| compound | functional | remark | hopping diffusion barrier E$_{hop}$ along the lowest-barrier direction [eV] |
|---|---|---|---|
| a single Ag adatom on Si(111), with one Cl on each top Si atom | rev-vdW-DF2 | the same calculation in r2SCAN+rVV10 missed its lab check on barriers | 0.114 |
| osmium adatom on platinum (111) | PBEsol | the same calculation in r2SCAN+rVV10 missed its lab check on barriers | 0.387 |